Ag3(SeO4)F in P-43m by hybrid DFT (HSE06) → computed energy band gap 2.00 eV
K2TcN3 in Cmcm by DFT (r2SCAN) → computed energy band gap 0.62 eV
Sr2Au3GaAl4 in P-4m2 by DFT (r2SCAN) → computed energy band gap 0.00 eV
C14H10HgN6S2 in C2/c by hybrid DFT (HSE06) → computed energy band gap 3.18 eV
Cu2MnSn3S8 in R-3m by DFT (r2SCAN) → computed energy band gap 0.00 eV
Ni14GaGe in P4/mmm by DFT (r2SCAN) → computed energy band gap 0.00 eV
LiBa2OsN4 in P21/m by DFT (r2SCAN) → computed energy band gap 0.00 eV
AlSn4 in P2/c by DFT (r2SCAN) → computed energy band gap 0.00 eV
CsTaCl2F4 in P42/mcm by hybrid DFT (HSE06) → computed energy band gap 5.75 eV
Cu5Ga6 in Immm by DFT (r2SCAN) → computed energy band gap 0.00 eV
Li3PuO4 in I4/mmm by r2SCAN+U → computed energy band gap 1.73 eV
Rb2CaEuSb2 in P-4m2 by r2SCAN+rVV10 → computed energy band gap 0.51 eV
SrCa3Mn4O12 in Pm by hybrid DFT (HSE06) → computed energy band gap 2.44 eV
BaGeSi3O9 in P-6c2 by hybrid DFT (HSE06) → computed energy band gap 6.00 eV
CuScSnTe3 in Cmcm by hybrid DFT (HSE06) → computed energy band gap 0.58 eV
Ni2RhCu in P4/mmm by hybrid DFT (HSE06) → computed energy band gap 0.00 eV
Ba21Ge2O5 in Fd-3m by DFT (r2SCAN) → computed energy band gap 0.00 eV
BaCdAsF in P4/nmm by hybrid DFT (HSE06) → computed energy band gap 1.65 eV
K2Sr2NpO6 in C2/m by DFT (r2SCAN) → computed energy band gap 2.25 eV
CaMg3Pd4 in P4/mmm by DFT (r2SCAN) → computed energy band gap 0.00 eV
RbCd3(CO3)4 in R32 by hybrid DFT (HSE06) → computed energy band gap 0.00 eV
Pd5AuBi4 in I4 by DFT (r2SCAN) → computed energy band gap 0.00 eV
Cs2KEuCl6 in Fm-3m by hybrid DFT (HSE06) → computed energy band gap 2.75 eV
CsZn2PuBr8 in R-3 by hybrid DFT (HSE06) → computed energy band gap 3.19 eV
NaLaSe2 in R-3m by GW (G0W0@r2SCAN) → computed energy band gap 3.37 eV
Ba2Eu2ZnPtO8 in Pnma by DFT (r2SCAN) → computed energy band gap 0.26 eV
Gd6IrO12 in R-3 by hybrid DFT (HSE06) → computed energy band gap 2.08 eV
KRu2(P2O7)2 in P-1 by hybrid DFT (HSE06) → computed energy band gap 0.50 eV
Li4UPu3Se8 in R-3m by hybrid DFT (HSE06) → computed energy band gap 0.71 eV
Ti4SnC3 in P63/mmc by hybrid DFT (HSE06) → computed energy band gap 0.00 eV
NH4At2 in P42/nmc by hybrid DFT (HSE06) → computed energy band gap 0.00 eV
Ba3Lu2MoO9 in P-3m1 by hybrid DFT (HSE06) → computed energy band gap 3.09 eV